crystal; space group; system; theory; remark; result
Ba2UNiO6; Fm-3m, cubic; -; DFT-r2SCAN; -; largest single-site spin moment (m_max) 1.621 μ_B
Au2SnBi; -; film, in (001) orientation,, about 8 Å thick ({10-10} on the underlying hexagonal axes), with In for the outermost Bi; DFT-HSE06; -; calculated band-gap energy 0.00 eV
KCl3 (001) surface; P-1, triclinic; 15.2 Å film; HSEsol; -; electron affinity 4.17 eV
As2Te3; -; Cl incorporated on the Te sublattice (ClTe) (3-fold site) in a sheet, 16.7% Cl; optPBE-vdW; doubtful; "net spin magnetic moment per cell 0.500 μ_B; largest single-site spin moment (m_max) 0.085 μ_B"
ordered NiSe1.5S0.5; -; neutral S-site vacancy (VS) in a sheet, 36-atom cell; HISS; -; calculated energy separation between the highest filled and lowest empty states 0.104 eV
Hf3IrAu2Al3; P-62m; -; DFT-r2SCAN; -; "a 6.708 Å; unit cell dimension c 4.100 Å; calculated density 12.50 g/cm³; average nearest-neighbour interatomic distance 2.652 Å; minimum nearest-neighbour distance 2.604 Å"
Mg2Zn4S5Se; Cm, monoclinic; In incorporated on the Zn sublattice (InZn) (site 2 of 4), 1 in 12; DFT-r2SCAN; doubtful: the moment doesn't fit the electron count, so bands are partly filled on this k-mesh; "calculated largest Eg near the Fermi energy 1.998 eV; calculated energy separation between the highest filled and lowest empty states 0.000 eV"
Cu4CrFeSi2Se8; Amm2, orthorhombic; -; DFT-r2SCAN; -; mean nearest-neighbour (NN) distance of chromium for a coordination number of 4 2.521 Å